Computed values

Crystal; System; Method; Remark; A_iso(³¹P) [MHz]; ³¹P anisotropic hyperfine coupling constant b (A∥ = a + 2b) [MHz]
zinc-blende gallium phosphide; point defect As_Ga, charge -1, spin 1/2, about C3v symmetry, nucleus: P with 3 Ga at 2.33 to 2.35 Å and 1 As at 2.42 Å, 2.42 Å from the atom with the most spin, mean of 3 alike; r2SCAN on HSE06 geometries; the isotropic part lacks core polarization; 112; 40.0